DFT results

DFT (r2SCAN) predicts that Al5C3N (P6_3/mmc) has a formation enthalpy of -0.49 eV/atom.

DFT (r2SCAN) predicts that CHf2N2Zr (P6_3/mmc) has a formation enthalpy of -1.69 eV/atom.

r2SCAN+rVV10 gives CaNi (P6_3/mmc) (remark: the magnetic order is undecided) a maximum local moment m_max of 0.14 μ_B, a magnetization of 0.02 T, an absolute DOS spin polarization at EF of 29 % and a min(E_non-FM) − EFM of 2 meV per magnetic atom.

DFT (r2SCAN) predicts that CuNi2Se6 (Pbca) has a rigidity modulus of 46 GPa and a Young's modulus (Y) of 114 GPa.

rev-vdW-DF2 gives a (001)-oriented surface of Mo3STi2 (P4/nmm) a surface energy σ of 0.28 J/m².

DFT (r2SCAN) gives Nb2S4V (Pnnm) a D_calc of 5.01 g cm⁻³, a formation energy with respect to competing phases of -4 meV atom⁻¹, an energy of cohesion of 5.56 eV/atom and a density of states at the Fermi level of 0.08 per eV per atom.

the study of a defect in DD-RSH-CAM (with r2SCAN's lattice and size correction) gives S vacancy in Li5ScS4 (Pmmn) a donor ionization energy of the anion vacancy relative to the conduction band edge from DD-RSH-CAM of 1.63 eV, an EA − E_VBM of the defect (DD-RSH-CAM) of 5.04 eV and a min(ET − EV, EC − ET) for the deepest defect level in DD-RSH-CAM of 2.73 eV.

DFT (r2SCAN) gives the (001) surface of NdMnTi2O6 (P42/nmc) (remark: perhaps lowered by a distortion) a surface energy σ of 1.42 J/m².

DFT (r2SCAN) predicts that the (100) surface of CdCoO3 (Pnma) has an ionization potential (IP) of 6.13 eV.

DFT (r2SCAN) predicts that a (100)-oriented surface of Al4Fe3 (C2/m) has a surface energy σ of 1.95 J/m².

DFT (r2SCAN) gives TaGaB (Cmcm) a volume of 12.5 Å³ per atom.

r2SCAN+rVV10 predicts that Al2GeSe4 (R-3m) has a formation enthalpy of -0.70 eV/atom.

DFT (r2SCAN) predicts that Ge3Lu2Y2 (I2_13) has a theoretical Eg of 0.00 eV.

DFT (r2SCAN) gives GaAl4N5 (I-4) a total magnetic moment per atom of 0.00 μB/atom.

G0W0 with spin-orbit coupling gives Cd(OH)Cl (P63mc) a theoretical Eg of 4.92 eV.

r2SCAN+rVV10 gives RbSbO3 (Pn-3) a volume of 15.3 Å³ per atom.

RPBE predicts that the (001) surface of Ti5Pd25Te8 (I4/m) has an Ead of H using RPBE of -0.10 eV.

r2SCAN+rVV10 predicts that a (0001)-oriented surface of Ba2Bi12Te21 (R-3) has a surface energy σ of 0.16 J/m².

r2SCAN+rVV10 gives ordered K0.25Na0.75GaTe2 (P2_1) a bulk modulus of 24 GPa.

DFT (r2SCAN) predicts that Cu2HIIrLa4Si3 (R3m) has a theoretical Eg of 0.00 eV.

hybrid DFT (HSE06) predicts that ordered Hg0.2Zn0.8Se0.2S0.8 (I-4) has a theoretical Eg of 2.43 eV.

DFT (r2SCAN) gives ilmenite-type ZnSnO3 (R-3) a D_calc of 6.76 g cm⁻³, a formation energy with respect to competing phases of 55 meV atom⁻¹ and an energy of cohesion of 4.37 eV/atom.

r2SCAN+rVV10 gives CsS7W3 (C2) a rigidity modulus of 20 GPa and a Young's modulus (Y) of 50 GPa.

DFT (PBEsol) predicts that C3Mo2Tc2 (P6_3/mmc) has a formation enthalpy of -0.15 eV/atom.